r²SCAN+rVV10 gives the reaction Si-CH3 + CH3OH → Si-OCH3 + CH4 of one molecule with one Si-CH3 bond in porous OSG low-k dielectric (SiCOH) with Si:CH3 = 3:2 (represented by Si$_{27}$C$_{18}$O$_{45}$H$_{54}$) (for one 1.84 Å Si–C bond selected for low transition-state energy, attacked Si coordinated by 3 O and 1 C, leaving C by 3 H and 1 Si, at 110°, 111° and 111° to the breaking bond) (remark: this method missed its lab check on reaction energies; the glass is a bond-switching model) a reaction energy (from the free gas and the empty glass, with the by-product removed to the gas, negative if favourable) of -1.27 eV. r²SCAN ΔSCF on r²SCAN+rVV10 geometries predicts that a surface O atom (bonded to H and Ti, and to Ti of the adsorbate; donating an H bond to O; 0.1 Å above the adsorbate-free surface's top heavy atom) beside reacted Ti(NMe2)4 (turned into C8H25N4Ti (with H from the slab, on O)) on (001)-oriented anatase TiO$_2$ after surface hydroxylation (4.7 × 10¹⁴ terminal OH groups/cm²) (at a coverage of 0.78/nm²) (remark: its lab check passed, but had no case like this; the real surface's full reconstruction is left out; other products may be lower) has a core-level O 1s binding energy (from the vacuum level of the adsorbate-free surface, calibrated to one measured line) of 536.31 eV, a core-level O 1s binding-energy shift (relative to the substrate's own line) of 0.66 eV, an initial-state part of the O 1s shift (relative to the substrate's own line) of -0.02 eV and a final-state (screening) part of the O 1s shift (relative to the substrate's own line) of 0.68 eV. r²SCAN predicts that P$_{i}$ migration in AlTi$_2$C (space group P6$_3$/mmc) (at the highest saddle for 3D diffusion, P coordinated by 3 Ti and 3 Al, host C displaced off lattice sites) has a shortest P-Ti distance of 2.18 Å, a shortest P-Al distance of 2.37 Å, a distance of P from the nearest ideal Ti site (an occupied one) of 1.74 Å, a distance of P from the nearest vacated C site of 1.8 Å and a length of P's hop of 3.14 Å. r²SCAN-D4/SMD//B3LYP-D4 gives Si–N bond cleavage by F⁻ in the silicon nitride cluster model SiF$_3$-N(SiH$_3$)$_2$ in aqueous solution (no added explicit waters, c(etchant) = 1 mol dm⁻³, via an associative pathway) (remark: this method missed its lab check; the change with temperature is unreliable; rough, as its top isn't a saddle; with so few waters the barrier may be far off; ωB97M-V's Si-N barriers are far below those from measured etch rates) a log10 of the Eyring rate per bond in s⁻¹ (80 °C, 1 mol/L of etchant) of -9.8. rev-vdW-DF2 predicts that the band of the antisymmetric Ir-N stretch of NH2 bonded to two Ir (2 modes per cell) at the reacting site after the step N2H4 → NH2* + NH2* (N2H4 dissociates at its N-N bond) on bare Ir(111) (1.0 nm² cell) (remark: the product may have lower forms) has a mean length of the stretching bonds of 2.101 Å. ωB97M-V/SMD//B3LYP-D4 gives the aqueous oxidation of the Si-H bond of Si(OSiH$_3$)(SiH$_3$)$_2$-H (a cluster model of silicon's native oxide) by H$_2$O$_2$ with HF (nonconcerted oxidation, 3 additional explicit H₂O, 1 M preformed etchant complex) (remark: this method missed its lab check) an electronic energy of the reactant complex relative to the separated reactants of -22.4 kJ/mol, an electronic energy of the first transition state relative to the separated reactants (Si-O forms and 3 H transfers) of 26.1 kJ/mol, an electronic energy of the intermediate relative to the separated reactants (adduct) of 20.4 kJ/mol, an electronic energy of the second transition state relative to the separated reactants (H-O forms, Si-H breaks, O-O breaks and H transfer) of 71.4 kJ/mol and an electronic energy of the product complex relative to the separated reactants of -476.0 kJ/mol. RPBE on rescaled r²SCAN geometries predicts that Ar trapped at a vacancy of W in WC (space group P-6m2) (Ar next to 6 C and 7 W) (remark: not checked against measurements; the small cell strains the interstitial, raising its energy) has a binding energy of interstitial Ar to the vacancy (positive if they attract, without zero-point energy) of 8.77 eV and a binding energy of interstitial Ar to the vacancy (positive if they attract, with zero-point energy from r2SCAN) of 8.79 eV. PW6B95-D3(BJ)//ωB97X-D3(BJ) predicts that the gas-phase silylation Ir(hfac)(CO)2 + SiH4 → Ir(SiH3)(CO)2 + Hhfac (Hhfac: hexafluoroacetylacetone (enol), hfac: hexafluoroacetylacetonate) (remark: not checked against measurements) has a transition-state enthalpy at 298 K (relative to the separated reactants, singlet path, step 2 of 2) of 80.1 kJ/mol. r²SCAN-D4//ωB97X-D3(BJ) predicts that the gas-phase dissociative ionization e⁻ + Sn(hmds)(OH) → Sn(hmds)⁺ + OH + 2 e⁻ (hmds: bis(trimethylsilyl)amido) (remark: not checked against measurements) has a thermochemical threshold energy at 0 K of 9.68 eV. r²SCAN on r²SCAN+rVV10 geometries gives 2H-phase MoSe$_2$ (P63/mmc) with 4.17% Zr-for-Mo substitution (dopant concentration 6.7×10²⁰ cm⁻³) (layered crystal in bulk form, neutral dopant superlattice, r2SCAN+rVV10 cell parameters of the undoped host, SOC excluded) (remark: the same calculation in HSE06 missed its lab check) a theoretical change in the band gap on doping (between the host-like band edges) of -0.068 eV. r²SCAN predicts that SiGe (F-43m) with Se replacing 3.12% of the Ge atoms (7.3×10²⁰ cm⁻³) (ordered alloy, neutral dopants in a periodic supercell, undoped r2SCAN lattice parameters, without SOC) (remark: not checked against measurements; its carriers are neither clearly free nor bound; the conduction band edge is ill-defined) has a shift on doping of the lowest level into which the conduction band edge splits of -0.251 eV, a spectral weight of the lowest level into which the conduction band edge splits of 53 %, a shift on doping of the second-lowest level into which the conduction band edge splits of 0.017 eV, a spectral weight of the second-lowest level into which the conduction band edge splits of 19 %, a shift on doping of the third-lowest level into which the conduction band edge splits of 0.259 eV and a spectral weight of the third-lowest level into which the conduction band edge splits of 27 %. rev-vdW-DF2 gives B* on Si-terminated NbSi$_2$(10-12) (lowest-energy site at a coverage of 1.0 B/nm²) a largest displacement of a host atom of 0.37 Å and a strain energy of the host lattice of 0.88 eV. ωB97M-V/SMD//B3LYP-D4 predicts that the aqueous cleavage of the Si-O bond of Si(OH)3-OH by acetic acid (plus 3 explicit H2O, etchant conc. 1 M, proceeding associatively) (remark: this method missed its lab check) has an electronic energy of the intermediate relative to the separated reactants (adduct) of -13.2 kJ/mol. transition-state theory on r²SCAN+rVV10 predicts that the reaction Br* + H* → HBr (ligand's removal by adsorbed hydrogen; following HBr → Br* + H*) on Al(111) surface, no adsorbates or surface termination groups (in-plane supercell area 1.10 nm²) (remark: not checked against measurements; the products lie above the transition state) has a log10 of the rate constant of crossing the barrier in s⁻¹ (from the start of the path, 100 °C) of -1.1, a log10 of the rate constant of crossing the barrier in s⁻¹ (from the start of the path, 200 °C) of 2.0, a log10 of the rate constant of crossing the barrier in s⁻¹ (from the start of the path, 300 °C) of 4.0 and a log10 of the rate constant of crossing the barrier in s⁻¹ (from the start of the path, 400 °C) of 5.5. PBEsol ΔSCF on r²SCAN geometries predicts that an O atom (bonded to 1 Hf at 2.06 Å, 2 Zr at 2.20 to 2.21 Å and 1 La at 2.59 Å; bonded to the added La; 3.7 Å into the orthorhombic Hf0.5Zr0.5O2 from the electrode's outer plane that the polarization points towards) at La on Hf's site (2.4 Å into the orthorhombic Hf0.5Zr0.5O2 from the electrode's outer plane that the polarization points towards) in a stack of o-phase Hf$_{0.5}$Zr$_{0.5}$O$_2$ with W(001) top and bottom electrodes (remark: atoms' shifts narrowly missed their lab check; one small model of the interface) has a core-level O 1s binding-energy shift (relative to the same atom without the defect) of -0.22 eV, an initial-state part of the O 1s shift (relative to the same atom without the defect) of -0.26 eV and a final-state (screening) part of the O 1s shift (relative to the same atom without the defect) of 0.04 eV. HSE06-D3(BJ) on r²SCAN+rVV10 geometries predicts that a single H$_2$S molecule on suspended graphene with one H-terminated nanopore (ten atoms of two adjacent rings missing, one H on each of 8 rim atoms) (remark: r2SCAN+rVV10 missed its lab check on the few such cases measured; a lower path may be missing; partly strain, at r2SCAN+rVV10's lattice constant) has an energy relative to the free gas (at the transition state for passing through) of 0.44 eV and a barrier to pass through the sheet from its physisorption well of 0.71 eV.